{"compound": "ScHf4Cu", "space_group": "P4/mmm", "method": "r2SCAN meta-GGA", "density of states within about 0.2 eV of the Fermi energy [states/eV per atom]": 0.960, "Drude plasma energy ħω_p averaged over directions [eV]": 2.892, "free-carrier plasma energy in the ab plane [eV]": 3.156, "c-axis unscreened plasma energy [eV]": 2.274, "orientationally averaged ρλ figure of merit [10⁻¹⁶ Ω m²]": 18.14, "ab-plane ρ × λ [10⁻¹⁶ Ω m²]": 15.75}
{"compound": "Ba1 Ca1 La1 Nb1 O6", "space_group": "Cm", "method": "r2SCAN meta-GGA", "remark": "doubtful: the cell and its end members may not have kept one structure", "enthalpy of mixing ΔH_mix from the C2/m end members Ba2LaNbO6 and Ca2LaNbO6 [meV per atom]": 15.46}
{"compound": "YSc2Al3N6", "space_group": "P3m1", "method": "r2SCAN meta-GGA", "CBM effective mass [m_0]": 0.37}
{"compound": "O6 Sr1 W2", "space_group": "C2/m", "method": "DFT (PBEsol)", "remark": "without LO-TO splitting", "highest Γ-point phonon frequency [cm⁻¹]": 763}